surface-bound SiH2F on silicon-terminated CoSi2(111)
functional: rev-vdW-DF2
remark: this method missed its lab check
formation energy w.r.t. HF(g) + SiH4(g) + H2(g): -1.99 eV

trimethylsilylated α-cristobalite SiO2(101) (2.4 OSiMe3/nm², 2.4 OH/nm²), O atom (in C5H10O2; bonded to H and C; accepting an H bond from O) of reacted tBuCOOH (turned into C6H13O2 (with CH3 from the slab, on Si)), coverage 0.61 per nm²
functional: HSE06 ΔSCF on r2SCAN+rVV10 geometries
remark: not checked against measurements; one of several forms of this termination; other products may be lower
core-level O 1s binding-energy shift (relative to O bonded to H and C in gaseous tBuCOOH): -1.90 eV